Calculated properties

(001)-oriented BeCdZn₂P₈ surface (space group C2) by r2SCAN+rVV10 -> IE (semilocal DFT) 4.56 eV, E_vac − E_CBM (semilocal DFT) 3.22 eV
(110)-oriented chalcopyrite zinc germanium arsenide surface, against: TiO2 by r2SCAN+rVV10 -> IE (semilocal DFT) 5.05 eV, E_vac − E_CBM (semilocal DFT) 4.37 eV [experiment: ZnGeAs2 (chalcopyrite, I-42d): electron affinity = 4.2 eV]